DFT results

| Compound | Symmetry | System | Functional | E_vac − E_F [eV] | lab value |
|---|---|---|---|---|---|
| TlSn₄ | R3̄m, no. 166 | (101̄1)-oriented surface | r²SCAN | 4.2 | - |
| LiCo3Ni4Si14 | C2/m | (112) surface, no spin | r²SCAN | 4.5 | - |
| La₃Bi₃O₁₁ | Pn3̄, no. 201 | (111)-oriented surface | r²SCAN | 4.3 | - |
| Ti₃O | R3̄c, no. 167 | (101̄0)-oriented surface | r²SCAN | 3.2 | - |
| KBaCu₂Sb₂ | P3̄m1, no. 164 | (101̄3)-oriented surface | r2SCAN+rVV10 | 3.5 | - |
| TlTe | Fm3̄m, no. 225 | (210)-oriented surface | r²SCAN | 4.9 | - |
| Y₃GaN | Pm3̄m, no. 221 | (210)-oriented surface | r²SCAN | 3.2 | - |
| Hg₂PoSe | Cmmm, no. 65 | (010)-oriented surface | r2SCAN+rVV10 | 4.8 | - |
| TaB | I4₁/amd, no. 141 | (116)-oriented surface | r²SCAN | 3.7 | TaB (Cmcm): work function 2.89 eV |
| Sc2Ru3In | P-3m1 | (10-11) surface | r²SCAN | 3.8 | - |
| LiGa2Al | P4/mmm | (101) surface | r²SCAN | 4.0 | - |
| Ta2N | P42/mnm | (211) surface | r²SCAN | 3.7 | - |
| Cu₃Al₄Si₄ | Ibam, no. 72 | (010)-oriented surface | GGA-PBEsol | 4.7 | - |
| TaPdPt₂ | I4/mmm, no. 139 | (213)-oriented surface | r²SCAN | 4.9 | - |
| Ti₂Ta | I4/mmm, no. 139 | (105)-oriented surface | LDA | 4.1 | - |
| Y4Ni3ZrO14 | R-3m | (11-20) surface, no spin | r2SCAN+U | 3.5 | - |
| Si3As | C2/m | (001) surface | r²SCAN | 4.8 | - |
| Li₂SrO | P4/nmm, no. 129 | (110)-oriented surface | r²SCAN | 2.4 | - |
| Mn3N | P6322 | (10-10) surface | r²SCAN | 3.4 | - |
| Fe2NiPt | P4/mmm | (212) surface | r²SCAN | 4.6 | - |
| ScIr₂In | Fm3̄m, no. 225 | (210)-oriented surface | r²SCAN | 3.8 | - |
| Mo₂B | Fddd, no. 70 | (112)-oriented surface | r²SCAN | 4.2 | - |
| PaOs₃B | P6̄m2, no. 187 | (112̄2)-oriented surface | r2SCAN+rVV10 | 4.3 | - |
| Y₃Te₄ | R3̄m, no. 166 | (0001)-oriented surface | r2SCAN+rVV10 | 5.0 | - |